Relaxed structures from a DFT study of the aqueous cleavage of the Si-O bond of Si(NH2)2(OH)-OSiH3 (a cluster model of silicon oxynitride) by H3PO4 with H3O⁺; 3 further explicit waters, its parts already together

They can include metastable forms and fragments. Learned potentials proposed many of the starting structures.

The reactants' complex (20 H, 2 N, 10 O, 1 P and 2 Si atoms, charge +1, singlet), relaxed in B3LYP-D4 in a continuum of water:
35
pbc="F F F"
N 1.836 -1.503 -0.882
Si 1.85 0.084 -0.018
N 0.768 1.11 -1.015
O 1.26 -0.139 1.438
O 3.312 0.69 -0.08
Si 4.835 1.195 0.354
O -0.958 -1.342 1.732
P -1.608 -2.084 0.586
O -0.758 -2.248 -0.65
O -2.025 -3.505 1.188
O -3.013 -1.452 0.222
O -1.262 2.321 0.446
O -0.979 -0.314 -2.601
O -2.98 0.854 -1.058
O -1.807 1.032 2.739
H 2.483 -2.18 -0.454
H 0.856 -1.921 -0.817
H 0.147 0.562 -1.69
H 1.284 1.795 -1.584
H -2.443 1.506 -0.54
H 5.81 0.269 -0.261
H 5.013 2.568 -0.164
H 4.939 1.168 1.829
H -0.967 -1.119 -2.032
H -1.454 1.928 1.343
H 0.085 1.651 -0.417
H -2.397 -4.126 0.538
H 2.086 -1.448 -1.88
H -1.308 3.283 0.551
H 0.373 -0.635 1.586
H -1.782 0.156 -2.291
H -3.843 1.266 -1.214
H -2.756 1.028 2.935
H -1.601 0.118 2.424
H -2.996 -0.567 -0.262

The products' complex (20 H, 2 N, 10 O, 1 P and 2 Si atoms, charge +1, singlet), relaxed in B3LYP-D4 in a continuum of water:
35
pbc="F F F"
N 0.445 1.616 -0.132
Si -1.332 0.968 -0.512
N -3.091 0.289 -0.904
O -1.976 1.681 0.825
O 1.562 0.227 2.178
Si 2.123 1.056 3.505
O 1.259 -1.214 -1.663
P -0.052 -1.801 -1.039
O 0.146 -2.907 -0.07
O -0.914 -2.251 -2.26
O -0.79 -0.606 -0.338
O -1.335 1.631 -2.036
O 3.086 -0.527 0.004
O -1.426 -0.405 -3.995
O 0.159 -1.973 2.496
H 1.117 1.35 -0.861
H 0.507 2.636 -0.041
H -3.101 -0.301 -1.743
H -3.773 1.038 -1.061
H -1.414 2.186 1.431
H 3.072 0.225 4.286
H 0.997 1.46 4.383
H 2.814 2.254 2.978
H 1.999 -0.956 -0.998
H -1.462 0.412 -3.451
H -3.455 -0.285 -0.136
H -1.12 -1.549 -2.975
H 0.813 1.205 0.746
H 3.66 -1.273 0.238
H 2.622 -0.278 0.839
H 1.022 -0.613 2.324
H 0.6 -2.609 3.079
H -2.31 -0.494 -4.386
H 0.153 -2.394 1.6
H -0.605 2.206 -2.311

An intermediate (20 H, 2 N, 10 O, 1 P and 2 Si atoms, charge +1, singlet), relaxed in B3LYP-D4 in a continuum of water:
35
pbc="F F F"
N 0.513 -2.183 0.07
Si -0.468 -0.663 0.753
N -1.416 0.88 1.408
O 0.768 -0.466 1.845
O -1.755 -1.604 1.089
Si -3.068 -2.532 0.761
O -1.603 1.553 -2.332
P -0.296 1.275 -1.689
O 0.828 0.978 -2.729
O -0.339 -0.001 -0.771
O 0.139 2.473 -0.781
O 2.768 -0.5 -1.972
O 3.212 0.092 0.654
O -3.62 1.345 -0.436
O 2.569 2.648 -0.005
H 1.449 -1.931 -0.264
H 0.638 -2.913 0.78
H -2.279 1.044 0.85
H -0.875 1.751 1.367
H 0.694 0.218 2.527
H -2.698 -3.601 -0.198
H -3.537 -3.132 2.03
H -4.139 -1.692 0.173
H 3.009 -0.31 -1.03
H 2.645 3.234 0.764
H -1.715 0.759 2.381
H 3.573 -0.335 -2.488
H 0.034 -2.621 -0.723
H 4.01 -0.184 1.128
H 2.886 1.762 0.301
H 2.445 -0.203 1.196
H -4.116 0.526 -0.585
H -2.998 1.41 -1.198
H 1.116 2.519 -0.461
H 1.624 0.402 -2.414

An intermediate (20 H, 2 N, 10 O, 1 P and 2 Si atoms, charge +1, singlet), relaxed in B3LYP-D4 in a continuum of water:
35
pbc="F F F"
N 0.251 1.391 -1.435
Si -0.925 1.047 -0.173
N -1.968 2.613 -0.737
O -0.782 1.843 1.294
O -2.258 0.119 -0.455
Si -2.637 -1.484 -0.341
O 2.07 -1.521 -0.481
P 1.445 -0.808 0.78
O 2.351 0.299 1.212
O 1.314 -1.86 1.934
O 0.013 -0.373 0.399
O 0.766 -3.641 -1.397
O 0.896 4.089 1.265
O 2.306 2.462 -0.167
O 0.051 -4.012 1.255
H 1.881 3.178 0.424
H -0.041 1.993 -2.206
H -1.434 3.489 -0.718
H -2.346 2.514 -1.685
H -0.358 1.334 2.001
H -4.054 -1.612 -0.756
H -1.793 -2.292 -1.251
H -2.491 -1.973 1.049
H 1.558 -2.298 -0.859
H 0.256 -4.037 0.292
H -2.772 2.753 -0.118
H 1.332 -4.283 -1.856
H 0.702 0.568 -1.839
H 0.025 -3.466 -2
H 1.227 4.322 2.146
H 0.195 3.414 1.414
H 2.458 1.649 0.436
H 1.509 2.117 -0.765
H 0.809 -2.719 1.71
H 0.447 -4.816 1.626

An intermediate (20 H, 2 N, 10 O, 1 P and 2 Si atoms, charge +1, singlet), relaxed in B3LYP-D4 in a continuum of water:
35
pbc="F F F"
N 0.94 -0.741 2.11
Si 0.188 0.572 1.304
N 1.413 1.826 2.145
O -0.962 -0.62 0.489
O -1.07 1.486 1.804
Si -2.634 1.669 2.27
O 1.877 2.289 -2.092
P 1.168 0.935 -1.671
O 2.336 -0.077 -1.773
O -0.019 0.643 -2.526
O 0.808 1.101 -0.168
O 2.387 -1.944 -0.098
O -0.138 -2.777 -0.725
O -2.424 0.58 -1.258
O -0.603 -1.946 -3.222
H 2.098 -1.525 0.75
H 1.565 -0.581 2.897
H 2.4 1.603 1.976
H 1.288 1.88 3.161
H -1.623 -0.206 -0.166
H -3.402 0.423 2.038
H -2.664 2.004 3.713
H -3.233 2.777 1.491
H 1.266 2.995 -2.369
H 1.584 -2.455 -0.36
H 1.265 2.774 1.784
H -1.657 0.676 -1.873
H 0.419 -1.606 2.247
H 2.376 -0.861 -1.07
H -0.625 -1.475 0.06
H -0.598 -3.603 -0.51
H -0.323 -2.585 -1.688
H -0.362 -1.003 -3.058
H 0.027 -2.258 -3.889
H -3.07 0.028 -1.725

An intermediate (20 H, 2 N, 10 O, 1 P and 2 Si atoms, charge +1, singlet), relaxed in B3LYP-D4 in a continuum of water:
35
pbc="F F F"
N -2.427 0.046 0.774
Si -1.097 0.936 -0.327
N 0.359 1.632 -1.425
O -1.832 2.483 -0.189
O -0.125 1.222 1.084
Si -0.134 2.46 2.165
O 1.202 -1.602 -2.263
P -0.113 -1.803 -1.462
O -0.119 -3.182 -0.763
O -1.286 -1.789 -2.478
O -0.287 -0.693 -0.436
O -2.036 0.483 -1.766
O 1.9 -0.563 1.52
O 3.107 -0.655 -0.904
O 1.221 -3.189 1.37
H -3.072 -0.525 0.22
H -1.996 -0.574 1.465
H 0.251 1.427 -2.424
H 1.266 1.25 -1.143
H -2.651 2.616 -0.684
H -1.45 2.612 2.834
H 0.253 3.754 1.549
H 0.877 2.118 3.199
H 2.019 -1.241 -1.718
H 2.756 -0.61 0.025
H 0.425 2.65 -1.34
H -1.744 -0.854 -2.367
H -3 0.719 1.292
H 2.384 -0.232 2.291
H 1.459 -2.235 1.516
H 1.141 0.061 1.378
H 0.681 -3.446 2.135
H 3.88 -1.239 -0.867
H 0.432 -3.229 0.131
H -2.243 1.191 -2.392

An intermediate (20 H, 2 N, 10 O, 1 P and 2 Si atoms, charge +1, singlet), relaxed in B3LYP-D4 in a continuum of water:
35
pbc="F F F"
N -2.381 0.014 0.672
Si -1.022 0.846 -0.442
N 0.493 1.575 -1.391
O -1.557 2.437 -0.103
O 0.016 1.011 1.113
Si -0.036 2.339 2.177
O 1.214 -1.495 -2.422
P -0.101 -1.869 -1.633
O -0.055 -3.233 -1.041
O -1.255 -1.739 -2.7
O -0.318 -0.763 -0.573
O -1.957 0.593 -1.874
O 1.72 -0.792 1.633
O 2.865 -0.28 -0.812
O 0.521 -3.16 1.622
H -2.988 -0.589 0.108
H -1.973 -0.582 1.398
H 0.38 1.471 -2.404
H 1.386 1.122 -1.153
H -2.51 2.591 -0.069
H -1.392 2.498 2.733
H 0.462 3.559 1.516
H 0.903 1.931 3.248
H 1.936 -1.09 -1.839
H 3.824 -0.405 -0.872
H 0.605 2.577 -1.216
H -1.669 -0.821 -2.625
H -2.996 0.68 1.15
H 2.19 -0.657 2.471
H 1.303 -1.704 1.679
H 0.692 0.253 1.335
H 0.308 -3.273 0.662
H 2.607 -0.517 0.111
H 1.095 -3.907 1.849
H -2.312 1.381 -2.307

An intermediate (20 H, 2 N, 10 O, 1 P and 2 Si atoms, charge +1, singlet), relaxed in B3LYP-D4 in a continuum of water:
35
pbc="F F F"
N -2.437 0.097 0.654
Si -0.976 0.917 -0.309
N 0.468 1.586 -1.39
O -1.695 2.464 -0.301
O -0.08 1.147 1.131
Si -0.07 2.409 2.194
O 1.289 -1.89 -2.016
P -0.2 -1.873 -1.515
O -0.447 -3.197 -0.716
O -1.166 -1.768 -2.652
O -0.323 -0.7 -0.514
O -2.014 0.558 -1.918
O 1.79 -0.758 1.709
O 2.806 -0.24 -0.744
O 0.939 -3.337 1.449
H -3.115 -0.369 0.043
H -2.085 -0.618 1.299
H 0.309 1.484 -2.397
H 1.354 1.1 -1.183
H -2.646 2.528 -0.458
H -1.413 2.642 2.779
H 0.416 3.658 1.559
H 0.866 2.03 3.28
H 1.935 -1.267 -1.531
H 3.765 -0.303 -0.867
H 0.622 2.585 -1.224
H -1.81 -0.302 -2.408
H -2.965 0.769 1.219
H 2.218 -0.495 2.538
H 1.277 -2.416 1.592
H 1.063 -0.103 1.556
H 0.118 -3.295 0.134
H 2.626 -0.43 0.211
H 1.729 -3.89 1.351
H -2.146 1.278 -2.556

An intermediate (20 H, 2 N, 10 O, 1 P and 2 Si atoms, charge +1, singlet), relaxed in B3LYP-D4 in a continuum of water:
35
pbc="F F F"
N -0.939 1.616 -1.253
Si -1.067 -0.152 -0.734
N -1.729 -0.559 -2.506
O -0.475 0.371 0.886
O -2.426 -0.768 -0.109
Si -3.485 -0.986 1.141
O 2.184 -2.419 -1.892
P 1.743 -1.47 -0.679
O 1.732 -2.324 0.545
O 2.566 -0.208 -0.684
O 0.242 -1.082 -1.092
O 0.154 -1.384 2.522
O 1.792 1.579 1.171
O 1.598 1.752 -2.339
O 1.936 0.34 3.683
H -1.625 1.919 -1.955
H 2.072 2.581 -2.176
H -1.093 -0.283 -3.264
H -1.858 -1.573 -2.598
H -0.295 -0.393 1.617
H -3.256 -2.326 1.726
H -3.281 0.059 2.17
H -4.855 -0.897 0.59
H 2.332 -1.951 -2.732
H 0.759 -1.865 1.898
H -2.643 -0.137 -2.711
H 0.021 1.776 -1.684
H -1.019 2.273 -0.467
H 0.766 -0.845 3.086
H 0.346 0.966 0.969
H 2.236 1.002 0.494
H 1.941 2.497 0.898
H 1.605 0.916 4.389
H 1.96 0.904 2.879
H 2.06 1.073 -1.787
